DFT results

AgZn2GaSe4 [I-42m], +2.4% uniaxial strain along [110], other dimensions held / Hartree-Fock / strain energy 4.024 meV/atom / uniaxial normal stress (compression negative) 2.008 GPa
Mg2SeTe [R-3m], +1% uniaxial strain along [1-100] / SOGGA11 / strain energy 0.585 meV/atom / uniaxial normal stress (compression negative) 0.870 GPa
Ni3ZnC [Pm-3m], +1.6% biaxial strain in the (001) plane, other dimensions held / CHGNet 0.3.0 (machine-learned potential) / strain energy 7.885 meV/atom / mean in-plane stress σ∥ (positive = tensile) 6.431 GPa
CaAg3Ga2 [Cmmm, no. 65], +2% (001) biaxial strain / rev-vdW-DF2 (remark: doubtful) / strain energy 5.868 meV/atom
Rb3WO3F3 [R3, no. 146], +1.5% shear deformation between [1-100] and [11-20] / PET-MAD-S 1.6 (machine-learned potential) / strain energy 0.115 meV/atom / shear stress τ 0.145 GPa
zinc-blende BAs, +1.5% axial strain in the [001] direction / LDA / strain energy 2.308 meV/atom / uniaxial normal stress (compression negative) 3.887 GPa
zinc-blende SiGe, +1.5% equibiaxial strain in (111), other strain components zero / Tersoff (force field) / strain energy 6.321 meV/atom / mean in-plane stress σ∥ (positive = tensile) 3.072 GPa
LaH2I [P-3m1, no. 164], +1.8% shear deformation between [11-20] and [0001] / r²SCAN+D3(BJ) / strain energy 0.167 meV/atom / shear stress τ 0.147 GPa
MgPb2I6 [C2/m], -1.5% uniaxial strain along [010] / r²SCAN+D3(BJ) / strain energy 0.738 meV/atom / uniaxial normal stress (compression negative) -0.406 GPa
Nb3W2Mo [P2/m, no. 10], ε = +2.25% along [001], all other strain components zero / PET-OMat-S (machine-learned potential) / strain energy 7.886 meV/atom / uniaxial normal stress (compression negative) 6.384 GPa
MgCN2 [R-3m, no. 166], +2.25% equibiaxial strain in (0001), other strain components zero / PBEsol / strain energy 5.780 meV/atom / mean in-plane stress σ∥ (positive = tensile) 3.902 GPa
alpha-GeTe [R3m, no. 160], +2.25% shear deformation between [0001] and [1-100] / r2SCAN / strain energy 1.169 meV/atom / shear stress τ 0.615 GPa
NiZrO3 [R-3, no. 148], +1.5% (10-10) biaxial strain / MACE-MPA-0 (machine-learned potential) / strain energy 3.761 meV/atom / mean in-plane stress σ∥ (positive = tensile) 3.325 GPa
Cs2PbCl2At2 [I4/mmm, no. 139], ε = +2% along [110], all other strain components zero / LDA / strain energy 1.854 meV/atom / uniaxial normal stress (compression negative) 0.700 GPa
HgB2C8N8 [P-3m1, no. 164], +3% (0001) biaxial strain / r²SCAN+D3(BJ) / strain energy 3.833 meV/atom / mean in-plane stress σ∥ (positive = tensile) 1.244 GPa
InGa4P3As2 [R3m, no. 160], +0.5% axial strain in the [11-20] direction / PBEsol / strain energy 0.194 meV/atom / uniaxial normal stress (compression negative) 0.560 GPa